Simulation summary

Q: What does MACE-MPA-0 (machine-learned potential) give for Nb2V2B3 (C2/m)?
A: The formation energy is -0.4 eV/atom.

Task: estimate the SCAN result for MgBa<sub>5</sub>Te<sub>5</sub>S (Cm, No. 8) (remark: doubtful: it includes the strain energy of another functional's geometry).
Answer: formation energy -1.8 eV/atom

Task: estimate the HSE06 result for AgZn<sub>7</sub>Pt (Fmm2, No. 42).
Answer: formation energy -0.2 eV/atom

Q: What does SevenNet-l3i5 (machine-learned potential) give for AlYCO (P6<sub>3</sub>mc, No. 186)?
A: The formation energy is -1.7 eV/atom.

Task: estimate the r²SCAN result for In3AlAs4 (R-3m).
Answer: formation energy -0.2 eV/atom

Task: estimate the RPA@r2SCAN result for LiSc<sub>2</sub>CSn (P4/mmm, No. 123).
Answer: formation energy -0.5 eV/atom

Q: What does PET-OMat-S (machine-learned potential) give for Co<sub>4</sub>Ru (I4/m, No. 87)?
A: The formation energy is 0.1 eV/atom.

Task: estimate the r2SCAN+rVV10 result for Mo<sub>2</sub>RuSiN<sub>2</sub> (P4mm, No. 99) (remark: doubtful: it includes the strain energy of another functional's geometry).
Answer: formation energy -0.3 eV/atom

Task: estimate the WC result for Ta<sub>4</sub>BaO<sub>6</sub> (P4/mmm, No. 123).
Answer: formation energy -2.6 eV/atom

Q: What does optB86b-vdW give for SnCdGePAs (P1, No. 1)?
A: The formation energy is 0.0 eV/atom.

Q: What does r²SCAN give for Ti<sub>4</sub>Bi<sub>2</sub>NaKO<sub>12</sub> (Amm2, No. 38)?
A: The formation energy is -2.7 eV/atom.

Q: What does r²SCAN give for HfKRbCl<sub>6</sub> (I-4, No. 82)?
A: The formation energy is -2.3 eV/atom.

Task: estimate the PBEsol result for InCd<sub>2</sub>AgSe<sub>4</sub> (Cm, No. 8).
Answer: formation energy -0.4 eV/atom

Q: What does r²SCAN give for Fe<sub>3</sub>Sn (Pm-3m, No. 221)?
A: The formation energy is 0.1 eV/atom.

Task: estimate the PBEsol result for ordered Nb<sub>3</sub>Ga<sub>0.5</sub>Al<sub>0.5</sub> (P-6m2, No. 187).
Answer: formation energy -0.1 eV/atom

Task: estimate the r²SCAN result for WCu3Ni4 (I4/mmm) (remark: doubtful: it includes the strain energy of another functional's geometry).
Answer: formation energy 0.1 eV/atom

Q: What does r²SCAN give for Cd<sub>3</sub>Zn<sub>2</sub>Se<sub>3</sub>Te<sub>2</sub> (R3m, No. 160)?
A: The formation energy is -0.7 eV/atom.

Q: What does TPSS give for YCa<sub>3</sub> (Cmmm, No. 65) (remark: doubtful: it includes the strain energy of another functional's geometry)?
A: The formation energy is 0.1 eV/atom.

Q: What does mBEEF give for Al<sub>2</sub>K<sub>2</sub>Se<sub>3</sub>S (Pm, No. 6) (remark: doubtful: it includes the strain energy of another functional's geometry)?
A: The formation energy is -1.3 eV/atom.

Task: estimate the RPA@r2SCAN result for Nb<sub>2</sub>Al<sub>2</sub>C<sub>3</sub> (C2/m, No. 12).
Answer: formation energy -0.1 eV/atom

Q: What does PBEsol give for InHF2 (P63/mmc)?
A: The formation energy is -1.6 eV/atom.

Q: What does HSE06 give for Na<sub>2</sub>CsAsSe<sub>4</sub> (I-42m, No. 121)?
A: The formation energy is -0.9 eV/atom.

Q: What does vdW-DF3-opt2 give for InZr<sub>6</sub>Si (P-6m2, No. 187) (remark: doubtful: it includes the strain energy of another functional's geometry)?
A: The formation energy is -0.3 eV/atom.

Q: What does r²SCAN give for AlPd<sub>7</sub> (I4/mmm, No. 139)?
A: The formation energy is -0.3 eV/atom.